Compound	Symmetry	System	Functional	Remark	Result
H1 In1 K1	R-3m	neutral Kr_{i} defect, 24 atoms/cell	r²SCANh	-	calculated occupied-unoccupied gap 0.200 eV
S1 Sb2 Te2	R3m	+1.2% biaxial strain in the (0001) plane	DFT-LDA	-	calculated occupied-unoccupied gap 0.183 eV
Mg3V2O8	Cmce	Ge substituting for Mg (site 1 of 2), 1 in 6	HISS	-	calculated occupied-unoccupied gap 3.070 eV
ordered In0.75Al0.25N	Pmn21	neutral V_{N} defect (site 1 of 4), 32 atoms/cell	HSE	-	calculated occupied-unoccupied gap 0.000 eV
Ag1 Ga1 In1 La1	F-43m	-	HSE	-	calculated occupied-unoccupied gap 0.000 eV
Cr1 Mo2 O6 V1	R3	neutral Mo_{i} defect, 40 atoms/cell	HSE	doubtful: the moment doesn't fit the electron count, so bands are partly filled on this k-mesh	calculated occupied-unoccupied gap 0.000 eV; total magnetization of the cell 3 μB; maximum spin magnetic moment on a single atom 2.463 μB
cinnabar-type HgSe	P3221	Si_{Se} defect, with 16.7% silicon	HSE06+D3(BJ)	-	calculated occupied-unoccupied gap 0.000 eV
Ag1 In3 Sb2 Te2	P-4m2	neutral In_{Te} defect, 32 atoms/cell	HSE	-	calculated occupied-unoccupied gap 0.000 eV
Pb6CdTe7	I4/mmm	In substituting for Pb (site 2 of 3), 1 in 12	HSE	-	calculated occupied-unoccupied gap 0.000 eV
Bi4 Mg1 O8	P-1	neutral V_{Bi} defect (site 1 of 3), 26 atoms/cell	GGA-PBEsol	-	calculated occupied-unoccupied gap 0.000 eV
Cd3 Mg3 S2 Se4	P3m1	As_{S} defect (next to 4 Mg), on 1 of 8 sublattice sites	HSE	-	calculated occupied-unoccupied gap 0.970 eV; total magnetization of the cell 1 μB; maximum spin magnetic moment on a single atom 0.426 μB
As1 Ge1 W1	C2/m	neutral N_{i} defect, 36 atoms/cell	HSE	-	calculated occupied-unoccupied gap 0.000 eV